Relaxed structures from a DFT study of AlH3(N(CH3)3) adsorbed on Al/Ni-terminated NiAl(110) precovered with 1.2 iPr-dad per nm²

They can include metastable forms and reference structures, such as a clean host or a free molecule. Learned potentials proposed many of the starting structures, and made any amorphous part.

A slab (Al57C19H44N5Ni56), relaxed in rev-vdW-DF2 with the first 56 atoms held:
181
Lattice="14.112 0 0 -4.704 11.6418 0 0 0 30" pbc="T T F"
Ni 0 0 6
Ni 7.056 0 6
Al 4.704 0.832 6
Al 11.76 0.832 6
Ni 2.352 1.663 6
Ni 9.408 1.663 6
Al 0 2.495 6
Al 7.056 2.495 6
Ni 4.704 3.326 6
Ni 11.76 3.326 6
Al 2.352 4.158 6
Al 9.408 4.158 6
Ni 0 4.989 6
Ni 7.056 4.989 6
Al -2.352 5.821 6
Al 4.704 5.821 6
Ni 2.352 6.652 6
Ni 9.408 6.652 6
Al 0 7.484 6
Al 7.056 7.484 6
Ni -2.352 8.316 6
Ni 4.704 8.316 6
Al 2.352 9.147 6
Al 9.408 9.147 6
Ni 0 9.979 6
Ni 7.056 9.979 6
Al -2.352 10.81 6
Al 4.704 10.81 6
Ni 3.528 0 8.037
Ni 10.584 0 8.037
Al 1.176 0.832 8.037
Al 8.232 0.832 8.037
Ni 5.88 1.663 8.037
Ni 12.936 1.663 8.037
Al 3.528 2.495 8.037
Al 10.584 2.495 8.037
Ni 1.176 3.326 8.037
Ni 8.232 3.326 8.037
Al -1.176 4.158 8.037
Al 5.88 4.158 8.037
Ni 3.528 4.989 8.037
Ni 10.584 4.989 8.037
Al 1.176 5.821 8.037
Al 8.232 5.821 8.037
Ni -1.176 6.652 8.037
Ni 5.88 6.652 8.037
Al 3.528 7.484 8.037
Al 10.584 7.484 8.037
Ni 1.176 8.316 8.037
Ni 8.232 8.316 8.037
Al -1.176 9.147 8.037
Al 5.88 9.147 8.037
Ni -3.528 9.979 8.037
Ni 3.528 9.979 8.037
Al 1.176 10.81 8.037
Al 8.232 10.81 8.037
Ni 0.022 4.981 10.02
Ni 7.075 4.979 10.023
Al -2.335 5.831 10.042
Al 4.722 5.831 10.044
Ni 2.36 6.647 10.026
Ni 9.413 6.645 10.024
Al 0 7.477 10.039
Al 7.053 7.476 10.04
Ni -2.353 8.313 10.007
Ni 4.702 8.315 10.01
Al 9.397 9.136 10.049
Al -2.362 10.814 10.024
Al 4.694 10.815 10.033
Al 4.694 0.834 10.124
Al 11.745 0.831 10.126
Ni 2.381 1.673 10.092
Ni 9.432 1.67 10.095
Al -0.013 2.479 10.076
Al 7.041 2.478 10.084
Ni 4.696 3.319 10.083
Ni 11.751 3.317 10.081
Al 2.357 4.172 10.055
Al 9.411 4.17 10.055
Al 2.343 9.138 10.051
Ni 0.011 10.012 10.143
Ni 7.064 10.011 10.146
Ni 2.31 11.64 10.104
Ni 9.364 11.64 10.101
Ni -3.515 9.938 11.926
Ni 3.537 9.939 11.937
Ni 1.182 3.346 11.973
Ni 8.241 3.346 11.978
Ni 3.57 5.04 11.96
Ni 10.624 5.037 11.955
Ni -1.15 6.651 11.988
Ni 5.905 6.65 11.993
Ni 1.169 8.262 11.953
Ni 8.223 8.26 11.953
Ni -1.245 11.515 12.04
Al 1.168 0.844 12.117
Al 8.217 0.844 12.132
Ni 5.875 1.638 12.11
Ni 12.942 1.637 12.093
Al -1.125 4.211 12.093
Al 5.93 4.208 12.106
Al -1.194 9.068 12.131
Al 5.86 9.072 12.135
Ni 5.802 11.525 12.061
Al 3.488 2.607 12.199
Al 10.55 2.602 12.201
Al 1.208 5.81 12.2
Al 8.262 5.81 12.202
Al 3.537 7.484 12.178
Al 10.593 7.482 12.172
Al 8.329 10.758 12.346
Al 1.271 10.754 12.364
N 4.498 1.835 13.646
N 11.593 1.852 13.644
C 3.755 0.61 13.947
C 10.85 0.636 13.975
N 0.865 10.632 14.284
N 7.958 10.644 14.272
H 2.797 0.822 14.449
H 5.144 3.643 14.435
H 12.351 3.637 14.377
H 8.924 8.817 14.394
H 9.904 0.856 14.495
H 1.915 8.86 14.455
C -0.326 11.117 14.577
C 6.77 11.131 14.577
C 11.972 2.692 14.826
C 4.829 2.663 14.855
H -3.582 10.612 14.908
H -0.158 1.823 15.003
H 6.852 1.892 15.012
H 9.957 3.493 15.085
C 1.528 9.633 15.147
C 8.615 9.611 15.102
H 3.386 10.755 15.055
H 2.778 3.357 15.152
H -0.93 10.613 15.348
H 6.162 10.616 15.337
C 13.104 2.091 15.649
H -0.242 8.461 15.646
C 5.992 2.108 15.666
C 3.604 2.917 15.734
C 10.771 3.07 15.695
H 6.83 8.511 15.69
C 9.893 10.198 15.707
C 2.737 10.293 15.816
C 0.615 8.937 16.148
C 7.724 8.963 16.149
H 5.701 1.182 16.186
H 12.77 1.189 16.185
H 3.246 1.991 16.21
H -3.651 9.408 16.224
H 10.379 2.206 16.253
H -0.663 2.819 16.4
H 6.3 2.839 16.43
H 11.076 3.828 16.431
H 4.208 7.497 16.423
H 3.328 9.537 16.357
H 9.663 10.999 16.426
H 5.599 6.366 16.529
H 2.425 11.069 16.531
H 3.873 3.595 16.555
H 3.927 5.74 16.615
H 1.187 8.141 16.648
H 8.29 8.157 16.639
C 4.584 6.573 16.894
H 0.24 9.618 16.928
H 7.406 9.674 16.929
H 5.041 8.799 18.304
H 6.815 4.933 18.42
N 4.61 6.71 18.371
H 6.469 7.712 18.385
H 2.794 7.826 18.482
H 2.619 6.04 18.599
C 5.447 7.873 18.748
H 4.31 3.924 18.868
C 3.235 6.901 18.888
Al 5.429 5.02 19.237
H 5.466 7.965 19.841
H 3.268 6.965 19.983
H 5.498 5.497 20.77

A slab (Al57C19H44N5Ni56), relaxed in rev-vdW-DF2 with the first 56 atoms held:
181
Lattice="14.112 0 0 -4.704 11.6418 0 0 0 30" pbc="T T F"
Ni 0 0 6
Ni 7.056 0 6
Al 4.704 0.832 6
Al 11.76 0.832 6
Ni 2.352 1.663 6
Ni 9.408 1.663 6
Al 0 2.495 6
Al 7.056 2.495 6
Ni 4.704 3.326 6
Ni 11.76 3.326 6
Al 2.352 4.158 6
Al 9.408 4.158 6
Ni 0 4.989 6
Ni 7.056 4.989 6
Al -2.352 5.821 6
Al 4.704 5.821 6
Ni 2.352 6.652 6
Ni 9.408 6.652 6
Al 0 7.484 6
Al 7.056 7.484 6
Ni -2.352 8.316 6
Ni 4.704 8.316 6
Al 2.352 9.147 6
Al 9.408 9.147 6
Ni 0 9.979 6
Ni 7.056 9.979 6
Al -2.352 10.81 6
Al 4.704 10.81 6
Ni 3.528 0 8.037
Ni 10.584 0 8.037
Al 1.176 0.832 8.037
Al 8.232 0.832 8.037
Ni 5.88 1.663 8.037
Ni 12.936 1.663 8.037
Al 3.528 2.495 8.037
Al 10.584 2.495 8.037
Ni 1.176 3.326 8.037
Ni 8.232 3.326 8.037
Al -1.176 4.158 8.037
Al 5.88 4.158 8.037
Ni 3.528 4.989 8.037
Ni 10.584 4.989 8.037
Al 1.176 5.821 8.037
Al 8.232 5.821 8.037
Ni -1.176 6.652 8.037
Ni 5.88 6.652 8.037
Al 3.528 7.484 8.037
Al 10.584 7.484 8.037
Ni 1.176 8.316 8.037
Ni 8.232 8.316 8.037
Al -1.176 9.147 8.037
Al 5.88 9.147 8.037
Ni -3.528 9.979 8.037
Ni 3.528 9.979 8.037
Al 1.176 10.81 8.037
Al 8.232 10.81 8.037
Ni 0.021 4.981 10.02
Ni 7.076 4.981 10.02
Al -2.335 5.832 10.04
Al 4.721 5.832 10.041
Ni 2.359 6.647 10.024
Ni 9.414 6.648 10.024
Al -0.001 7.478 10.039
Al 7.054 7.479 10.039
Ni -2.356 8.315 10.006
Ni 4.701 8.315 10.007
Al -2.363 10.816 10.032
Al 4.693 10.816 10.031
Ni 7.011 0 10.103
Ni 14.067 0 10.104
Al 4.688 0.832 10.126
Al 11.744 0.832 10.124
Ni 2.377 1.673 10.094
Ni 9.431 1.672 10.092
Al -0.015 2.479 10.08
Al 7.04 2.479 10.08
Ni 4.696 3.317 10.082
Ni 11.752 3.319 10.08
Al 2.357 4.172 10.054
Al 9.412 4.172 10.053
Al 2.342 9.139 10.05
Al 9.397 9.139 10.051
Ni 0.01 10.015 10.152
Ni 7.066 10.015 10.151
Ni -3.521 9.94 11.936
Ni 3.536 9.94 11.936
Ni 1.185 3.347 11.974
Ni 8.239 3.348 11.973
Ni 3.57 5.04 11.956
Ni 10.626 5.04 11.953
Ni -1.152 6.652 11.986
Ni 5.904 6.653 11.987
Ni 1.169 8.261 11.953
Ni 8.222 8.262 11.953
Al 1.16 0.846 12.128
Al 8.218 0.846 12.126
Ni 5.878 1.627 12.098
Ni 12.935 1.625 12.096
Al -1.125 4.211 12.093
Al 5.931 4.212 12.094
Al -1.201 9.069 12.126
Al 5.857 9.072 12.13
Ni -1.26 11.526 12.059
Ni 5.796 11.531 12.057
Al 3.496 2.609 12.203
Al 10.55 2.607 12.194
Al 1.206 5.81 12.197
Al 8.262 5.81 12.197
Al 3.536 7.484 12.175
Al 10.591 7.484 12.175
Al 1.274 10.754 12.369
Al 8.328 10.753 12.369
N 4.532 1.85 13.649
N 11.588 1.857 13.642
C 3.761 0.651 13.967
C 10.822 0.655 13.969
N 0.831 10.613 14.279
N 7.896 10.622 14.281
H 5.308 3.62 14.402
H 12.427 3.606 14.382
H 1.655 8.709 14.398
H 8.798 8.76 14.412
H 2.811 0.884 14.474
H 9.872 0.887 14.478
C -0.368 11.11 14.538
C 6.706 11.125 14.556
C 4.926 2.672 14.839
C 11.973 2.693 14.826
H 3.395 10.377 14.892
H 6.907 1.79 14.991
H 10.031 3.67 14.993
H -3.67 10.506 14.975
H -0.215 1.725 15.089
H 2.92 3.482 15.134
C 1.407 9.528 15.104
C 8.496 9.559 15.119
H -1.024 10.578 15.244
H 6.066 10.605 15.285
C 6.06 2.049 15.646
C 10.761 3.152 15.636
C 13.035 2.037 15.699
C 3.737 3.04 15.727
H -0.433 8.522 15.718
H 6.664 8.502 15.665
C 2.728 10.025 15.697
C 9.776 10.106 15.757
H 10.256 2.302 16.119
C 7.56 8.931 16.141
H 5.722 1.137 16.162
H 12.636 1.15 16.216
C 0.479 8.95 16.163
H 3.235 9.206 16.233
H 3.345 2.166 16.27
H 10.308 9.299 16.285
H 6.407 2.765 16.408
H 11.08 3.838 16.435
H 2.552 10.857 16.397
H -0.736 2.744 16.47
H 4.057 3.779 16.477
H 9.55 10.911 16.474
H 8.092 8.11 16.643
H 1.005 8.136 16.682
H 7.246 9.647 16.919
H 0.187 9.697 16.92
H 10.711 0.683 17.765
H 8.808 2.189 17.935
H 4.917 10.901 17.912
H 7.701 0.781 18.077
C 5.523 11.637 18.47
C 8.33 1.494 18.637
H 6.298 11.114 19.045
H 11.113 2.998 19.167
H 7.705 2.065 19.335
N 9.375 0.772 19.399
H 3.414 10.749 19.851
Al 10.549 2.145 20.412
C 4.034 11.498 20.374
H 4.816 10.99 20.953
H 8.111 0.44 21.059
H 11.582 1.143 21.132
H 9.42 2.841 21.324
